Simulation summary

| compound | symmetry | theory | result |
|---|---|---|---|
| LiCN | Pnma | r2SCAN | mean atoms-in-molecules (AIM) charge on Li 0.90 e; mean atoms-in-molecules (AIM) charge on C 0.78 e; mean atoms-in-molecules (AIM) charge on N -1.68 e |
| CaSO$_4$ | I4$_1$/a | r2SCAN | magnitude of the S quadrupole coupling constant 0.680 MHz; highest nuclear quadrupole resonance frequency of sulfur 0.340 MHz; V$_{zz}$(O) 14.2 ×10²¹ V/m²; asymmetry parameter η of the O EFG tensor 0.18; magnitude of the O quadrupole coupling constant 8.82 MHz; highest nuclear quadrupole resonance frequency of oxygen 2.63 MHz |
| Ba$_6$RhPt$_2$Ag | R3 | r2SCAN | shear modulus 9.5 GPa; Young's modulus 25.1 GPa; Poisson's ratio (μ) 0.32; theoretical density 5.92 g/cm³; B 23.3 GPa; A^U 0.34 |
| SrRhIrB$_2$ | I$\bar{4}$m2 | r2SCAN | V$_{zz}$(Sr) -8.74 ×10²¹ V/m²; asymmetry parameter η of the Sr EFG tensor 0.00; magnitude of the Sr quadrupole coupling constant 64.5 MHz; highest nuclear quadrupole resonance frequency of strontium 10.7 MHz; V$_{zz}$(Rh) 10.2 ×10²¹ V/m²; asymmetry parameter η of the Rh EFG tensor 0.00 |
| CdBeSe2 | Cm | HSE06 | computed VBM–CBM gap 2.46 eV |
| SrAg$_2$InSe$_4$ | I$\bar{4}$2m | r2SCAN+rVV10 | E$_f$ -0.85 eV per atom |
| Rb$_2$MnBrCl$_5$ | I4mm | r2SCAN+U+rVV10 | largest sphere-integrated spin magnetisation 3.22 μB |
| Mn$_2$GaC | R$\bar{3}$m | r2SCAN | C 2p PDOS per atom integrated over occupied states 3.4; mean energy of the filled carbon 2p states measured from the Fermi level -5.32 eV |
| NaSr$_3$PtO$_6$ | R$\bar{3}$c | r2SCAN | shortest Pt–O distance 2.01 Å; shortest Na–O distance 2.37 Å; shortest Sr–O distance 2.53 Å |
| C$_6$H$_{10}$CuN$_2$O$_6$S | P$\bar{1}$ | r2SCAN+rVV10 | E$_f$ -0.56 eV per atom |
| CaCuSbTe$_3$ | P2$_1$/m | r2SCAN+rVV10 | K$_0$ 40 GPa |
| La$_8$IrPd$_2$ | C2/m | r2SCAN | log-log slope of magnetic moment versus volume 1.59; B 29.4 GPa |